tungsten iron boride (W4Fe5B6) in #127 | r2SCAN | magnetic moment: 0.51 μB/atom
molybdenum oxide (MoO3) in #57 | r2SCAN+U | magnetic moment: 0.00 μB/atom
DyNi2B2C in #139 | r2SCAN (remark: 4f moments left out) | magnetic moment: 0.00 μB/atom
Hg2Ni3SbO8 in P43212 | r2SCAN+U | magnetic moment: 0.00 μB/atom
Nb2Mo2C3 in Cmmm | r2SCAN | magnetic moment: 0.00 μB/atom
HgGaAlSiAs4 in #113 | r2SCAN+rVV10 | magnetic moment: 0.00 μB/atom
praseodymium iron oxide (PrFeO4) in #14 | r2SCAN (remark: 4f moments left out) | magnetic moment: 0.00 μB/atom
lead mercury titanium oxide (Pb3HgTi4O12) in #107 | r2SCAN | magnetic moment: 0.00 μB/atom
Y2Te3 in Immm | HSE06+D3 | magnetic moment: 0.00 μB/atom
hafnium zirconium carbide (HfZrC2) in #166 | r2SCAN | magnetic moment: 0.00 μB/atom
LaNb7O19 in P1 | HSE06 | magnetic moment: 0.00 μB/atom
Mg2PdCuSnSb in #160 | r2SCAN+rVV10 | magnetic moment: 0.00 μB/atom
WBO4 in #38 | r2SCAN | magnetic moment: 0.00 μB/atom
NaGeTe2 in #10 | r2SCAN | magnetic moment: 0.00 μB/atom
Ag7O8(SO4) in #216 | r2SCAN | magnetic moment: 0.00 μB/atom
C16H20B2N2 in P21/c | r2SCAN+D4 | magnetic moment: 0.00 μB/atom
sodium aluminum arsenide (Na3AlAs2) in #72 | r2SCAN | magnetic moment: 0.00 μB/atom
niobium lead carbide (Nb2PbC) in #194 | r2SCAN | magnetic moment: 0.00 μB/atom
lithium palladium hydride (Li2Pd2H3) in #65 | r2SCAN | magnetic moment: 0.00 μB/atom
LiSb2Se4 in #227 | r2SCAN+rVV10 | magnetic moment: 0.00 μB/atom
strontium bismuth telluride (Sr4Bi2Te) in #122 | r2SCAN | magnetic moment: 0.00 μB/atom
Ba4CaTiNb2O12 in #160 | r2SCAN | magnetic moment: 0.00 μB/atom
Ca2Y2TeSe3 in I4/mmm | r2SCAN | magnetic moment: 0.00 μB/atom
silver tungsten molybdenum oxide (Ag2WMoO6) in #225 | r2SCAN | magnetic moment: 0.04 μB/atom
CH in P-3m1 | r2SCAN+rVV10 | magnetic moment: 0.00 μB/atom
lutetium telluride (LuTe3) in #63 | r2SCAN+D4 | magnetic moment: 0.00 μB/atom
CsTl3Br4 in Pm-3m | r2SCAN+rVV10 | magnetic moment: 0.00 μB/atom
CrTiO3 in R3c | r2SCAN | magnetic moment: 0.40 μB/atom
CdSc4InO8 in F-43m | r2SCAN | magnetic moment: 0.00 μB/atom
lead thorium oxide (Pb3Th5O4) in #123 | r2SCAN (remark: the magnetic order is undecided) | magnetic moment: 0.08 μB/atom
manganese cobalt arsenide (MnCo6As4) in #187 | r2SCAN (remark: the magnetic order is undecided) | magnetic moment: 0.68 μB/atom
K4NaBa intermetallic in #99 | revTPSS | magnetic moment: 0.00 μB/atom